Computed values

HfTiNbGa (space group P4mm) | MACE-MPA-0 (machine-learned potential) | stiffness matrix element C44: 67.97 GPa | Poisson's ratio (Voigt–Reuss–Hill average): 0.336 | polycrystalline P-wave velocity: 4.642 km/s | shear sound speed (polycrystalline): 2.307 km/s | θD^el: 292.9 K
In6S2Se2Te5 (space group C2/m) | r2SCAN+D3(BJ) | volume per atom: 29 Å^3/atom
FeSi2 (space group Fm-3m) | r2SCAN | a-axis lattice constant: 5.343 angstrom | mass density: 4.877 g/cm^3 | avg. NN distance rNN: 2.314 angstrom | shortest Fe–neighbor distance in the first coordination shell: 2.314 angstrom | first-shell Fe bond distance (max.): 2.314 angstrom; vs measured: a = 5.43 Å (γ, cubic CaF2 type, metastable phase); FeSi2 (Cmce): density = 4.75 g/cm³ (pycnometry)
Tl2SrPb2Se4 (space group C2/m), on the lattice of Cs2SrPb2Se4 | r2SCAN0 | calculated VBM–CBM gap: 2.7 eV
BaCuBiSe3 (space group P21/m) | r2SCAN (remark: doubtful) | directionally averaged hole effective mass (harmonic mean): 1.380 m_0
CuSnF6 (space group P-1), -4.5% [010] uniaxial strain | PBEsol+D3(BJ) | net magnetization: 0.1 μB/atom
SiC (space group I2_12_12_1), +0.5% (001) biaxial strain | PET-OMAD-S (machine-learned potential) | strain energy per atom: 0.520 meV atom⁻¹ | mean in-plane stress (negative in compression): 1.514 GPa
Li3CeBi2 (space group P-3m1), -0.75% (10-10) biaxial strain | HSE06 | maximum site-projected spin moment: 0.993 Bohr magnetons | strain energy per atom: 1.314 meV atom⁻¹ | mean in-plane stress (negative in compression): -0.711 GPa
HfZrCo2Zn (space group Imm2), +0.75% [010] uniaxial strain | OFR2 | DOS within ~0.2 eV of EF: 0.886 states/eV per atom | strain energy per atom: 0.469 meV atom⁻¹ | uniaxial normal stress (compression negative): 1.442 GPa
Al5N3P2 (space group R3m) | PET-MAD-S 1.6 (machine-learned potential) | volume per atom: 14 Å^3/atom
NaAg3HfS4 (space group P-43m) | MACE-MPA-0 (machine-learned potential) | lowest Γ-point phonon frequency excluding acoustic modes (imaginary reported as negative): 36.81 cm⁻¹
Pt2NiSi6 (space group P-3m1) | PBEsol (remark: without LO-TO splitting) | top zone-centre optical mode: 366 cm⁻¹